DFT results

β-ZrF4(100) bearing one additional ZrF4 unit, reaction Zr(THF)* + THF(g) → Zr(THF)2* at the added Zr atom (originally bonded to 6 F), 1.54 nm² cell by rev-vdW-DF2//r²SCAN+rVV10 (remark: not checked against measurements; a state may be metastable) → reaction energy of the ligand's uptake -1.15 eV
pristine Ru(0001), band of the antisymmetric C-H stretch of CH3 bonded to N (2 modes per cell) at the reacting site after the step NMe2* → MeN=CH2* + H* (earlier: NMe2 is adsorbed alone), 1.0 nm² cell by r²SCAN+rVV10 (remark: not checked against measurements; the product may have lower forms) → infrared intensity (per cell, field normal to the surface) 22 km/mol
alpha-quartz SiO2 [P3221], Zr on Si's site next to interstitial Na, charge 0, spin 1/2, about C1 symmetry, nucleus: O with 1 Si at 1.58 Å and 1 Zr at 1.98 Å, 1.98 Å from the atom with the most spin by r²SCAN on HSE06 geometries (remark: this charge is never the stable one; in a test radical the isotropic part was over 25% off the all-electron value) → isotropic ¹⁷O hyperfine coupling a 1.01 MHz, axial ¹⁷O hyperfine coupling b (A∥ = a + 2b) -3.04 MHz
NO adsorbed on Mo(110) precovered with 1.8 CH2CHCHCH2 per nm², 1.12 nm² cell by RPBE//rev-vdW-DF2 (remark: the same calculation in rev-vdW-DF2 missed its lab check on clean surfaces; the layer rearranges into a lower form than its reference) → adsorption energy (negative if bound) -3.04 eV, change in adsorption energy from the clean surface (positive if weaker) -0.07 eV
aluminium nitride, complex formed by substitutional zinc on the aluminum site and a missing nitrogen atom, charge -1, spin 1/2, about Cs symmetry, nucleus: Zn with 3 N at 2.03 to 2.09 Å, part of the defect, 2.86 Å from the atom with the most spin by PBEsol on HSE06 geometries (remark: the isotropic part lacks core polarization) → isotropic ⁶⁷Zn hyperfine coupling a 70.3 MHz, axial ⁶⁷Zn hyperfine coupling b (A∥ = a + 2b) 4.35 MHz
interfacial diffusion of N at the Ru(0001)/TiN(111) coincidence interface with Ti-terminated TiN, matched at 16:13 surface cells, rotated by 13.9°, TiN strained by 0.3% and 0.3% by r2SCAN meta-GGA (remark: this method missed its lab check; an idealized interface) → energy of the substitutional N above the most stable state of N there 1.77 eV, energy of the interstitial N above the most stable state of N there 0.00 eV
gas-phase conversion of W(OH)3Cl3 to W(OH)4Cl2 via protonolysis by H2O with release of HCl by ωB97X-D3(BJ) → W-Cl distance (reacting bond in the first reactant) 2.36 Å, W-Cl Mayer bond order (reacting bond in the first reactant) 0.97, Hirshfeld charge on the W in the first reactant 0.75 e, H-O distance (reacting bond in the second reactant) 0.96 Å, H-O Mayer bond order (reacting bond in the second reactant) 1.00
β-Ga2O3 [C2/m], Be on Ga's site next to Hf on Ga's site, charge 0, on the Ga site with 6 O at 1.94 to 2.08 Å and the Ga site with 4 O at 1.84 to 1.87 Å, atom: O with 1 Be at 1.73 Å, 1 Ga at 1.97 Å and 1 Hf at 1.97 Å, 1.7 Å from the defect by r2SCAN meta-GGA → Bader charge of O (ground state) -1.38 e, change in the Bader charge of O (from the perfect crystal) -0.08 e